{"compound": "InAlP2", "space_group": "P-4m2", "system": "at 1.5 GPa", "method": "LDA", "calculated lowest direct band-gap energy E_dir [eV]": 1.287, "measured": "Al0.5In0.5P (alloy, F-43m): smallest direct gap 2.61 eV (film, 6e+17 carriers per cm³, p-type cladding layer in laser structure, photoreflectance)"}
{"compound": "tetragonal Ca1 Cu1 In5", "space_group": "P4/mmm", "method": "PET-OMat-S (machine-learned potential)", "ΔH_f [eV per atom]": -0.19}
{"compound": "monoclinic I4 In1 K2 Na1", "space_group": "P2/m", "system": "[010] axis strained uniaxially by -0.75%", "method": "r²SCAN", "unit-cell parameter a [Å]": 8.477, "unit-cell parameter b [Å]": 4.852, "lattice parameter c [Å]": 8.562, "density [g/cm^3]": 3.610, "nearest-neighbor distance averaged over all atoms [Å]": 3.405, "smallest first-neighbour distance of sodium [Å]": 3.342}
{"compound": "cubic Ba1 Pd1 Y3", "space_group": "Pm-3m", "method": "WC", "remark": "doubtful", "average DOS within approximately ±0.2 eV of the Fermi level [states/eV per atom]": 1.465}
{"compound": "monoclinic As2 Cs2 Ga2 O1", "space_group": "C2/m", "method": "PBEsol+D3", "cell volume per atom [Å³/atom]": 25.6}
{"compound": "tetragonal Al1 Pt1", "space_group": "P4/nmm", "method": "optB86b-vdW", "remark": "doubtful: it includes the strain energy of another functional's geometry", "ΔE (vs. P213 phase) [meV per atom]": 86.22}
{"compound": "triclinic Br2 Ca1 Cl2 Sr1", "space_group": "P-1", "method": "HSE12", "calculated band gap [eV]": 6.57}
{"compound": "monoclinic Ag2 Cd1 S3 Se1 Si1", "space_group": "Cm", "method": "MACE-MPA-0 (machine-learned potential)", "bulk modulus B [GPa]": 50}
{"compound": "tetragonal C6 Nb1 Ta2 V3", "space_group": "P4mm", "method": "SevenNet-0 (machine-learned potential)", "bulk modulus B [GPa]": 320}
{"compound": "Pt4Pd6LiCu", "space_group": "I4/mmm", "method": "optB86b-vdW+SOC", "calculated band gap [eV]": 0.00}
{"compound": "trigonal C8 Hf3 Si5", "space_group": "P3m1", "method": "HSE06", "calculated band gap [eV]": 1.34}
{"compound": "tetragonal ordered Sr0.5Ca0.5O", "space_group": "I4_1/amd", "method": "optB88-vdW", "lowest zone-centre optic mode frequency (negative when imaginary) [1/cm]": 143.3}
{"compound": "HfSnSe2Te2", "space_group": "P-3m1", "system": "-1.2% uniaxial strain along [0001]", "method": "r²SCAN+D3(BJ)", "average transverse strain [%]": 0.129}
{"compound": "ZrTi2InC", "space_group": "P4/mmm", "method": "PBEsol", "average DOS within approximately ±0.2 eV of the Fermi level [states/eV per atom]": 0.781, "polycrystalline shear modulus in the Voigt-Reuss-Hill approximation [GPa]": 89.05, "VRH Young's modulus [GPa]": 223.7, "C11 [GPa]": 295.8, "C12 [GPa]": 90.84, "C13 [GPa]": 73.16}
{"compound": "orthorhombic As1 Ge2 P1 Ru4 Y2", "space_group": "Amm2", "method": "PBEsol", "remark": "doubtful: it relaxed to a cell whose proportions differ from the given one's by over 8%", "polycrystalline P-wave velocity [km/s]": 5.741, "polycrystalline transverse sound velocity [km/s]": 3.187, "θ_D from elastic constants [K]": 413.1}
{"compound": "tetragonal Au1 C2 K1", "space_group": "P4_2/mmc", "method": "GW (G0W0 from r²SCAN)", "calculated band gap [eV]": 3.55}
{"compound": "rhombohedral Mo1 Pd4", "space_group": "R-3m", "method": "LAK", "average DOS within approximately ±0.2 eV of the Fermi level [states/eV per atom]": 0.753}
{"compound": "In2BiSbO8", "space_group": "Immm", "method": "vdW-DF-C09", "ΔH_f [eV per atom]": -1.44}
{"compound": "tetragonal ordered ScMg0.5Zn0.5", "space_group": "P4/mmm", "method": "PBEsol", "ΔH_f [eV per atom]": -0.20}
{"compound": "Hf6CNO", "space_group": "P312", "system": "-1.5% uniaxial strain along [1-100]", "method": "r²SCAN", "cell volume per atom [Å³/atom]": 15.4}
{"compound": "TiAl3-type TaPt3", "method": "r²SCAN", "ΔH_f [eV per atom]": -0.76}
{"compound": "tetragonal Ca4 P1 Sn1", "space_group": "P4/mmm", "method": "MS2", "ΔH_f [eV per atom]": -0.74}
{"compound": "cubic Ag3 K1 Se4 Ti1", "space_group": "P-43m", "method": "PET-OMat-S (machine-learned potential)", "cell volume per atom [Å³/atom]": 29.7}
{"compound": "monoclinic Br1 H1 S1 Tl2", "space_group": "P2_1/m", "method": "PBEsol", "lowest zone-centre optic mode frequency (negative when imaginary) [1/cm]": 25.46, "mean clamped-ion dielectric constant": 7.140, "mean long-wavelength refractive index": 2.672}
{"compound": "monoclinic Br4 In1 Rb1 Tl2", "space_group": "P2/m", "method": "PET-MAD-S 1.6 (machine-learned potential)", "ΔH_f [eV per atom]": -1.26}
{"compound": "trigonal Ba1 La2 Se3", "space_group": "P-3m1", "system": "sheared by +2.4% between the [11-20] and [0001] axes", "method": "PBEsol", "remark": "without LO-TO splitting", "highest-frequency Γ mode without LO–TO splitting [1/cm]": 190}
{"compound": "Ba2N2H", "space_group": "C2/c", "system": "-1% biaxial strain in the (001) plane", "method": "PBEsol", "remark": "without LO-TO splitting", "highest-frequency Γ mode without LO–TO splitting [1/cm]": 1336}
{"compound": "tetragonal Ga1 S4 Sc1 Sr1", "space_group": "P4/nbm", "method": "HSE06", "ΔH_f [eV per atom]": -1.61}
{"compound": "monoclinic Be1 Hg1 Mg2 S6 Zn2", "space_group": "C2", "method": "PET-OMAD-S (machine-learned potential)", "θ_D from elastic constants [K]": 315.5}
{"compound": "K2Cu2SeS", "space_group": "C2/m", "method": "vdW-DF-cx", "remark": "doubtful: it includes the strain energy of another functional's geometry", "ΔH_f [eV per atom]": -0.76}
{"compound": "rhombohedral Ir1 Sr2 Zn1", "space_group": "R3m", "method": "r²SCAN+rVV10+SOC", "ΔH_f [eV per atom]": -0.28}
{"compound": "monoclinic Mg3 S1 Te4 Zn2", "space_group": "Cm", "method": "PET-MAD-S 1.6 (machine-learned potential)", "bulk modulus B [GPa]": 43}